Simulation summary

When YAuGa (C2/m) is calculated with DFT-r2SCAN, the permittivity at 633 nm (ε1) is -3.7 and the permittivity at 633 nm (ε2) is 16.
When Rh₂NdGe₂ (I4/mmm) is calculated with DFT-r2SCAN, the permittivity at 633 nm (ε1) is -0.45 and the permittivity at 633 nm (ε2) is 16.
We ran DFT-r2SCAN on Ta₃Sr₄O₁₀ (I4/mmm) and found that its permittivity at 633 nm (ε1) is -1.6 and its permittivity at 633 nm (ε2) is 1.1.
When Zn₃Mg₉Sr (C2/m) is calculated with DFT-r2SCAN, the permittivity at 633 nm (ε1) is -24 and the permittivity at 633 nm (ε2) is 18.
When Ba2Ca3Al5Sn (P-6m2) is calculated with DFT-r2SCAN, the permittivity at 633 nm (ε1) is 0.06 and the permittivity at 633 nm (ε2) is 18.
We ran DFT-r2SCAN on AlZn₇La₂ (P-4m2) and found that its permittivity at 633 nm (ε1) is -3.0 and its permittivity at 633 nm (ε2) is 18.
We ran DFT-r2SCAN on Fe₄ScP₁₂ (Im-3) and found that its permittivity at 633 nm (ε1) is 16 and its permittivity at 633 nm (ε2) is 13.
We ran DFT-r2SCAN on GaHf₅ (Cmmm) and found that its permittivity at 633 nm (ε1) is -5.5 and its permittivity at 633 nm (ε2) is 21.
When AlHf₄AsN₂ (P-6m2) is calculated with DFT-r2SCAN, the permittivity at 633 nm (ε1) is 3.3 and the permittivity at 633 nm (ε2) is 20.
We ran DFT-r2SCAN on PtAu6In (Amm2) and found that its permittivity at 633 nm (ε1) is -13 and its permittivity at 633 nm (ε2) is 13.
We ran r2SCAN+rVV10 on La₃CaSb₄ (Pm-3m) and found that its permittivity at 633 nm (ε1) is 5.7 and its permittivity at 633 nm (ε2) is 6.9.
When Sn₃Pd₂RhSc₃ (P-62m) is calculated with DFT-r2SCAN, the permittivity at 633 nm (ε1) is 13 and the permittivity at 633 nm (ε2) is 27.